Simulation summary

1. Ag7Cd intermetallic (space group Cmmm), +1% equibiaxial strain in (010): DFT (PBEsol) cell parameter a 5.804 Å, cell length b 8.091 Å, cell length c 5.823 Å, mass per unit volume 10.54 g/cm^3, mean distance to the closest neighbouring atom 2.880 Å, shortest Ag–neighbor distance in the first coordination shell 2.877 Å
2. Bi2Sb2STe5 (space group C2/m): MACE-MPA-0+D3(BJ) (machine-learned potential) lowest ω_opt(Γ) (< 0 if imaginary) 37.63 cm-1
3. RuCo2Ni intermetallic (space group P4/mmm): MACE-MPA-0 (machine-learned potential) elastic stiffness coefficient c44 134.8 GPa, Poisson's ratio (Hill) 0.278, longitudinal wave velocity of the polycrystalline aggregate 6.223 km s⁻¹, transverse elastic wave velocity in the polycrystal 3.450 km s⁻¹, Debye temperature from elastic wave velocities 503.0 K
4. HfZrO4 (space group P-4m2): DFT (PBE) mass per unit volume 8.072 g/cm^3, mean distance to the closest neighbouring atom 2.071 Å, cell parameter a 3.609 Å, cell length c 5.270 Å, average nearest-neighbor distance at the 4-coordinate Zr site 2.076 Å
5. baddeleyite-type hafnium oxide, -1% equibiaxial strain in (010): DFT (PBEsol) CBM effective mass 1.16 m_e
6. ScAlO3 (space group R32): DFT (LDA) (remark: doubtful) hole effective mass (harmonic mean over directions) 1.764 m_e
7. TaNbC2 (space group P4/mmm): DFT (LDA) average band velocity magnitude at EF 8.702 10⁵ m/s
8. ScGaZnO4 (scandium gallium zinc oxide) (space group R3m), in the InGaZnO4 lattice: DFT (PBE) theoretical band gap 2.3 eV
9. Au3In2 intermetallic (space group P-3m1), +2% equibiaxial strain in (0001): PBE+D3 DOS within ~0.2 eV of EF 0.295 states/eV per atom
10. SiGe (space group R-3m): MACE-MPA-0 (machine-learned potential) mean atomic volume 22 Å³ per atom
11. Ge2SiN4 (space group Pm): DFT (r2SCAN) CBM effective mass 0.33 m_e
12. zinc oxide (space group F-43m), -4.5% equibiaxial strain in (110): DFT (PBEsol) energy relative to the unstrained structure 30.66 meV atom⁻¹, average in-plane normal stress (+ tensile, − compressive) -8.710 GPa